Computed values

When Mn$_2$NiSi$_3$ [No. 19] is calculated with r2SCAN, the density is 6.11 g/cm³, the cohesive energy is 4.54 eV/atom and the states at Fermi level is 0.357 per eV per atom.
We ran r2SCAN on antiperovskite MgCo$_3$C [No. 221] (element: C) and found that its mean screening shift of C 1s is -1.24 eV.
We ran HSE06 on Ba4Mn2Ta2O11F [P42/mmc] and found that its calculated band gap is 1.34 eV.
When the spinel CuRh$_2$Se$_4$ (100) surface (same facet, different termination) is calculated with r2SCAN, the surface energy is 0.77 J/m2.
When NiZrF$_6$ [No. 148] is calculated with r2SCAN+U, the largest atomic moment is 1.77 μB, the magnetisation is 0.00 T and the lead of parallel spins over the best other order is -1 meV per magnetic atom.
When Mn2NbAl [Fm-3m] (double counting: fixed, bands: r2scan, kelvin: 600) is calculated with r2SCAN+DMFT at 600 K with a fixed double counting, paramagnetic, the paramagnet's gap by DMFT is 0.0 eV, the paramagnet's largest lasting local moment along one axis by DMFT is 0.80 μB and the largest instantaneous local moment along one axis by DMFT is 2.02 μB.
We ran HSE06 on Sr$_5$CaRu$_3$H$_{18}$ [No. 44] and found that its calculated band gap is 3.69 eV.
We ran r2SCAN+rVV10 on TaMnFe$_3$Ge [No. 186] and found that its net moment is 1.46 μB/atom.
We ran r2SCAN+rVV10 on Nb9VO25 [P4/n] and found that its volume is 13.5 Å³/atom.
We ran r2SCAN+U on Cu3CdTc4O12 [Im-3] (remark: the magnetic order is undecided) and found that its net moment is 0.00 μB/atom.
We ran r2SCAN+rVV10 on Sc2SnSe5 [P-6m2] and found that its energy of formation is -1.24 eV/atom.
We ran r2SCAN on TaN [No. 194] and found that its shear modulus is 249 GPa and its Young's modulus is 608 GPa. In experiments on TaN (hcp), the Young's modulus is 575.6 GPa.
We ran HSE06 on La$_2$Si$_2$O$_7$ [No. 12] and found that its calculated least direct gap is 6.33 eV, its density is 4.58 g/cm³ and its energy above competing phases is 51 meV/atom. Measurements on La2Si2O7 (type G (pseudo-orthorhombic, P21/n), P21/c) find a density of 4.61 g/cm³ (powder, 293 K, pycnometer).
When Ti$_3$NbAs$_5$ [No. 8] is calculated with r2SCAN+rVV10, the energy above competing phases is 109 meV/atom.
When V$_9$Cr$_3$Ni$_4$ [No. 131] is calculated with r2SCAN, the density is 7.10 g/cm³, the energy above competing phases is 37 meV/atom, the cohesive energy is 4.55 eV/atom and the states at Fermi level is 0.96 per eV per atom.
When LaMnFeCrN$_4$ [No. 145] is calculated with r2SCAN, the largest atomic moment is 3.53 μB, the magnetisation is 0.23 T, the size of the spin polarisation at Fermi level is 100 % and the lead of parallel spins over the best other order is -181 meV per magnetic atom.